Simulation summary

Cd2Zn2S3Se (R3m), In substituting for Cd (site 1 of 2), 1 in 8 / r²SCAN+rVV10 / substitutional energy: 1.19 eV
Cu1 P1 Se1(001) slab (Pnma), 10.7 Å thick layer / r²SCAN / average DOS within approximately ±0.2 eV of the Fermi level: 0.478 states/eV per atom
NiMoAlB2 (C2/m) / GGA-PBEsol / formation energy per atom: -0.24 eV per atom
As1 Ga3 In1 Sb3 (R3m) / SOGGA (remark: doubtful: it includes the strain energy of another functional's geometry) / formation energy per atom: -0.07 eV per atom
Cu2 Mg1 S3 Si1 Te1 (Pmn2_1) / MACE-MPA-0 (machine-learned potential) / volume per atom: 21.2 Å³/atom
NaAcTe2, (11-20) film, about 9 Å thick ({110} on the underlying cubic axes) / r²SCAN / E_vac − E_VBM: 4.63 eV
ZrMoN2 (R-3), Nb substituting for Zr (site 2 of 2), 1 in 12 / r²SCAN / unit-cell edge length a: 5.140 Å / c: 17.39 Å / average distance from the impurity site to the 6 nearest atoms: 2.223 Å / ΔV_atom/V_atom: -0.577 %
Mg6S4TeSe (P1) / GGA-PBEsol / volume per atom: 24.7 Å³/atom
MAX-phase Ti2GaC(11-20) slab, 6.1 Å thick layer / r²SCAN+SOC / electron work function: 3.14 eV
HfZr3Sb2As2 (P3m1), Zn substituting for As (next to 6 Zr), 1 in 8 / r²SCAN / average DOS within approximately ±0.4 eV of the Fermi level: 0.406 states/eV per atom
In2 Zn1 (Fm-3m), substitutional Cd on the In site (Cd_{In}), 1/16 substitution / r²SCAN+SOC (remark: doubtful: it includes the strain energy of another functional's geometry) / substitutional energy: 0.04 eV
Pb2 S3 Se3 Sn4(110) slab (P2/m), 3.6 Å thick layer / vdW-DF2 / E_vac − E_VBM: 4.80 eV
Hg3 Te5 Zn2 (Cm), substitutional Ga on the Zn site (Ga_{Zn}), 1/6 substitution / GGA-PBEsol (remark: doubtful) / substitutional energy: 0.73 eV
Sc6 Si1 Sn2(10-10) slab (P-62m), 19.9 Å thick layer / r²SCAN+SOC / average DOS within approximately ±0.2 eV of the Fermi level: 1.271 states/eV per atom
Ir1 Mo1 V2 (Fm-3m), substitutional Sn on the vanadium site (Sn_{V}), 1/16 substitution / PET-OMat-S (machine-learned potential) / substitutional energy: 1.19 eV
C4 Ge1 Si2 Sn1 (I-4) / SevenNet-0 (machine-learned potential) / polycrystalline shear modulus in the Voigt-Reuss-Hill approximation: 104.6 GPa / E_VRH: 265.9 GPa / elastic stiffness c11: 275.8 GPa / elastic stiffness c12: 154.8 GPa / elastic stiffness c13: 150.8 GPa / elastic stiffness c33: 275.1 GPa